DFT results

## In2SnN (space group P63/mmc)
HSE06 results
remark: doubtful: it includes the strain energy of another functional's geometry
formation energy: 0.36 eV per atom

## MgTiF6 (space group P-31c)
SCAN results
remark: doubtful: it includes the strain energy of another functional's geometry
formation energy: -3.78 eV per atom

## LiN3 (space group R-3m)
RPA@r2SCAN results
remark: doubtful: it includes the strain energy of another functional's geometry
formation energy: 0.00 eV per atom
experiment: LiN3 (C2/m): formation enthalpy 10.8 kJ/mol (298 K)

## TaMo3S8 (space group Imm2)
r2SCAN+rVV10 results
formation energy: -1.10 eV per atom

## Ti4CdAg (space group Pmmn)
HSE06 results
formation energy: -0.05 eV per atom

## K2TeO4 (potassium tellurate) (space group I4/mmm)
r²SCAN results
formation energy: -1.59 eV per atom

## Cs2LiCoC6N6 (space group Fm-3m)
PBEsol results
formation energy: -0.18 eV per atom

## SrCa4Mg (space group P4/mmm)
LDA results
formation energy: -0.02 eV per atom

## Au5Si (space group C2/m)
SevenNet-l3i5 (machine-learned potential) results
formation energy: 0.03 eV per atom

## TiZrN2 (space group P-6m2)
HSE06 results
remark: doubtful: it includes the strain energy of another functional's geometry
formation energy: -1.71 eV per atom

## Zn2CdO3 (space group Cmc21)
r²SCAN results
formation energy: -1.50 eV per atom

## Mg4PdAu2 (space group R-3m)
r2SCAN+SOC results
remark: doubtful: it includes the strain energy of another functional's geometry
formation energy: -0.63 eV per atom

## Pt4CoNiCu8 (space group P2/m)
MACE-MPA-0 (machine-learned potential) results
formation energy: -0.05 eV per atom

## Sr3RuS6 (space group R-3c)
MS-PBEl results
remark: doubtful: it includes the strain energy of another functional's geometry
formation energy: -1.04 eV per atom

## Au5Al3 (space group Cmmm)
SCAN+rVV10 results
remark: doubtful: it includes the strain energy of another functional's geometry
formation energy: -0.41 eV per atom

## Zn2ScAl3O8 (space group Cm)
PBEsol results
formation energy: -2.70 eV per atom

## V3Zn2 (space group I4/mmm)
PBEsol results
formation energy: -0.02 eV per atom

## PbSi3 (space group P-4m2)
r2SCAN+SOC results
remark: doubtful: it includes the strain energy of another functional's geometry
formation energy: 0.33 eV per atom

## ordered In0.5Al0.5Te (space group Cm)
GAM results
remark: doubtful: it relaxed to a cell whose proportions differ from the given one's by over 8%
formation energy: -0.04 eV per atom

## La2Zn2Cu (space group C2/m)
HSE06 results
formation energy: -0.29 eV per atom

## Mg2BeHg9S6Te6 (space group Cm)
PBEsol results
formation energy: -0.30 eV per atom

## L12 Fe3Pt
r²SCAN results
remark: doubtful: this method may have relaxed the cell to another structure than the given one
formation energy: -0.16 eV per atom

## CsRbSn2O3 (space group R-3m)
HSE06 results
formation energy: -1.43 eV per atom

## RbKLiAs (space group P21/m)
HSE06 results
formation energy: -0.50 eV per atom

## MnCdAl2 (space group I4/mmm)
HSE06 results
remark: not the ground state; doubtful
formation energy: 0.07 eV per atom

## TaCoSi (space group F-43m)
LDA results
formation energy: -0.74 eV per atom

## Ti2Rh3 (space group Immm)
vdW-DF results
remark: doubtful: it includes the strain energy of another functional's geometry
formation energy: -0.69 eV per atom

## Y2TaCo2 (space group Immm)
r²SCAN results
formation energy: -0.06 eV per atom

## NbW2Se6 (space group Cm)
BEEF-vdW results
remark: doubtful: it includes the strain energy of another functional's geometry
formation energy: -0.59 eV per atom

## Pt2Tl3 (space group P-3m1)
r²SCAN results
formation energy: -0.07 eV per atom

## ZnSnO3 (zinc metastannate) (space group R-3c)
HSE06 results
formation energy: -1.60 eV per atom

## C8H4N2S2 (space group P21/c)
SevenNet-0+D3(BJ) (machine-learned potential) results
remark: doubtful: it relaxed to a cell whose proportions differ from the given one's by over 8%
formation energy: 0.03 eV per atom